Simulation summary

OsInGa2 (P42/mnm) by PBE → net moment 0.0 μB per atom
Na₃SbS₄ (#217) by PBE → net moment 0.0 μB per atom
Cr₂SiO₅ (#141) by r2SCAN → bulk modulus 211 GPa
perovskite LaWN₃ by r2SCAN → density 9.34 g/cm³, energy above competing phases -93 meV/atom, cohesive energy 6.47 eV/atom